wurtzite BeO (P63mc)
functional: HSE06 with spin-orbit coupling
density-of-states mass of the n side's electrons: 0.59 mₑ
theoretical excess of its least direct gap over that gap: 0.00 eV

tetragonal SeSn (#107), (310) surface plane
functional: r2SCAN+rVV10
remark: perhaps lowered by a distortion
surface energy: 0.33 J/m²

Mn3Al2Ge (C2/m)
functional: r²SCAN
largest atomic moment: 3.23 μB
magnetisation: 0.00 T
size of the spin polarisation at Fermi level: 0.00 %
lead of parallel spins over the best other order: -76 meV per magnetic atom

trigonal NaPd2Te3 (#164)
functional: r²SCAN
volume: 27.2 Å³ per atom

monoclinic Al4GeO8 (#12)
functional: HSE06, with r2SCAN's spin-orbit correction
theoretical band gap in the photodiode: 5.95 eV

trigonal AsCrO6Sn (#163)
functional: HSE06, on the structure from r2SCAN+U, of the electrons alone, at long wavelengths
refractive index in HSE06: 2.091
birefringence in HSE06: 0.127

triclinic Hf3O8Sn (#1), temperature: 300
functional: Boltzmann equation in r2SCAN
mean lattice thermal conductivity in r2SCAN at 300 K: 6.8 W/(m K)
lattice thermal conductivity in its worst direction at 300 K by the Boltzmann equation in r2SCAN: 5.85 W/(m K)
ratio of the best direction's lattice thermal conductivity to the worst's at 300 K by the Boltzmann equation in r2SCAN: 1.27
mean width of the phonons, as a share of their frequency, at 300 K by the Boltzmann equation in r2SCAN: 1.69 %
share of the lattice thermal conductivity that is tunnelling between modes at 300 K by the Boltzmann equation in r2SCAN: 4.74 %

monoclinic GeO8W2 (#13), temperature: 300
functional: Boltzmann equation in PET-MAD, on a structure that the potential relaxed and DFT didn't
mean lattice thermal conductivity at 300 K by the Boltzmann equation in a learned potential: 8.70 W/(m K)
lattice thermal conductivity in its best direction at 300 K by the Boltzmann equation in a learned potential: 10.00 W/(m K)
lattice thermal conductivity in its worst direction at 300 K by the Boltzmann equation in a learned potential: 7.48 W/(m K)
ratio of the best direction's lattice thermal conductivity to the worst's at 300 K by the Boltzmann equation in a learned potential: 1.34
mean lattice thermal conductivity with one isotope of each element at 300 K by the Boltzmann equation in a learned potential: 8.76 W/(m K)
mean width of the phonons, as a share of their frequency, at 300 K by the Boltzmann equation in a learned potential: 1.39 %

TiVC2 (R-3m)
functional: anisotropic Eliashberg theory in PBEsol
superconducting temperature by anisotropic Eliashberg theory: 3.2 K

Ba7In3O2 (Cmmm)
functional: rev-vdW-DF2
theoretical band gap: 0.00 eV

orthorhombic GeTa (#62), (210) surface plane
functional: r²SCAN
surface energy: 0.84 J/m²

Nd2MgGe2 (P4/mbm)
functional: r2SCAN with the coupling to phonons
Sommerfeld coefficient γ in r2SCAN: 5.04 mJ/(mol K²)

tetragonal CeGe3Ir (#107)
functional: r²SCAN
formation energy: -0.73 eV per atom

monoclinic As2HLiO8V (#7)
functional: r2SCAN+U
free path beyond which half of the heat is carried at 300 K by the Boltzmann equation in r2SCAN+U: 26.2 nm
share of the heat-carrying phonons' scattering that is by four-phonon collisions at 300 K by the Boltzmann equation in r2SCAN+U: 18.0 %

ZnAl2GeN4 (I-42m)
functional: r²SCAN
lattice thermal conductivity along a at 300 K by the Boltzmann equation in r2SCAN: 81.78 W/(m K)
lattice thermal conductivity along b at 300 K by the Boltzmann equation in r2SCAN: 81.78 W/(m K)
lattice thermal conductivity along c at 300 K by the Boltzmann equation in r2SCAN: 73.56 W/(m K)
free path beyond which half of the heat is carried at 300 K by the Boltzmann equation in r2SCAN: 333.9 nm
mean lattice thermal conductivity with one isotope of each element at 300 K by the Boltzmann equation in r2SCAN: 86.57 W/(m K)
share of the heat-carrying phonons' scattering that is by four-phonon collisions at 300 K by the Boltzmann equation in r2SCAN: 2.7 %

orthorhombic Lu2O6W (#19), (101) surface plane
functional: r²SCAN
surface energy: 1.15 J/m²